At the r2SCAN, from the optical spectrum level, Lu2Sc4SiS5 (space group Cm) shows a plasma energy of the free electrons of 4.66 eV.